{"formula": "O/Al(1 ML)/V(110) (ε = +2%)", "xc": "PET-MAD (a learned potential)", "O adsorption energy at 1/4 ML coverage [eV]": -4.99, "E_ads(O) from 1/4 to 1/2 ML [eV]": -5.13, "energy of adsorption of additional oxygen from 1/2 up to 1 monolayer coverage [eV]": -5.85, "perpendicular O vibrational frequency at 1/4 ML [cm^-1]": 392}
{"formula": "O2 on Ru(0001) at +8% strain, bare", "xc": "the mean of r2SCAN and BEEF-vdW", "remark": "may be unconverged", "electron work function prior to the arrival of O₂ [eV]": 4.73}